Calculated properties

OH-terminated amorphous Al2O3 (7.2 OH nm⁻²), reaction O-H* + BCl3 → O-BCl2* + HCl, 1.11 nm² supercell; rev-vdW-DF2//r²SCAN+rVV10 (remark: r2SCAN+rVV10 missed its lab check on barriers; a lower path may exist; one patch of a glass that a learned potential made; other bonds change too; the saddle may be that of another motion; the slab has a lower form); ETS − E(separated reactants): -0.89 eV
FeB-type TiSi; r²SCAN + SOC (remark: not checked against measurements); a-axis ρ₀λ figure of merit in the constant-mean-free-path approximation: 32.5 ×10⁻¹⁶ Ω m²; resistivity–mean free path product for transport along b, constant-λ approximation: 29.9 ×10⁻¹⁶ Ω m²; product of bulk resistivity and electron mean free path for current along c, with constant mean free path: 32.2 ×10⁻¹⁶ Ω m²; orientation-averaged ρ₀λ figure of merit in the constant-mean-free-path approximation: 31.5 ×10⁻¹⁶ Ω m²
NiAl(110) slab, initially bare, with Br surface coverage of 1.1 atoms per square nanometre, reaction 1/2 Br2(g) → Br(surface), 0.92 nm² surface cell; rev-vdW-DF2//r²SCAN+rVV10 (remark: r2SCAN+rVV10 missed its lab check); mean energy change of the reaction on going from zero to this coverage: -1.68 eV
the reaction Ru(chd)(CO)3* → Ru(cyclo[CH2CHCHCHCHCH])(CO)3* + H* on Ru(0001) precovered with 7.5 O per nm², 1.59 nm² cell, chd: 1,3-cyclohexadiene; r²SCAN+rVV10//rev-vdW-DF2 (remark: the same calculation in rev-vdW-DF2 missed its lab check on clean surfaces' barriers); ETS − EIS, with the adsorbed reactant as initial state: 1.11 eV; transition-state energy referenced to the vapor-phase reactant: -1.97 eV; TS energy shift, covered minus clean surface, gas-referenced: 1.90 eV
amorphous In-Ga-Zn oxide (In:Ga:Zn = 3:2:1), O atom (bonded to 2 In, 1 Ga and 1 Zn at 2.03 to 2.24 Å), defect-free, quenched sample 2; LAK on r²SCAN geometries (remark: such values missed their lab check; a learned potential made the glass); ¹⁷O quadrupole coupling C_Q (eQV_zz/h): 2.80 MHz
amorphous InGaZnO4 cooled from the melt at 270 K/ps, Zn atom (bonded to 5 O; 2.50 Å from the defect) at interstitial H (charge -1; as H on metal; nearest metals In at 1.8 Å, Zn at 2.0 Å, Zn at 2.5 Å, Ga at 3.2 Å and Zn at 3.2 Å); r2SCAN (remark: such values missed their lab check; a learned potential made the glass; usually not the lowest form at this charge; includes a lasting rearrangement of the glass); nuclear quadrupole coupling constant C_Q of ⁶⁷Zn: 23.0 MHz; quadrupolar asymmetry: 0.68
reactant complex (RC) of the protolysis AlF3(g) + HCOOH(g) → Al(HCOO)F2(g) + HF(g), 2S+1 = 1; ωB97X-D3(BJ); aluminum–fluorine distance for the bond that the reaction cleaves: 1.71 Å; MBO(Al–F) for the bond broken during the reaction: 0.86; hydrogen–oxygen distance for the bond that the reaction cleaves: 1.01 Å; MBO(H–O) for the bond broken during the reaction: 0.84; r_Al–O (bond formed during the reaction): 1.88 Å; Mayer bond order of the new Al–O bond made by the reaction: 0.61
α-quartz SiO2 (space group P3221), Al on Si's site next to As on Si's site, charge +1, spin 1/2, about C1 symmetry, nucleus: O with 1 Si at 1.61 Å and 1 Al at 1.70 Å, 2.72 Å from the atom with the most spin; HSE06 (remark: HSE06, which gave the structure, may spread the hole too far); ¹⁷O A_iso: -14.0 MHz; axial component of the ¹⁷O hyperfine tensor, (A∥ − A_iso)/2: -18.4 MHz; ¹⁷O nuclear quadrupole coupling e²Qq/h: -3.22 MHz; η_EFG: 0.67; spin density integrated over the atom's Voronoi cell: 0.109 electrons; net s-electron spin within the atom's projector augmented-wave sphere: 0.003 electrons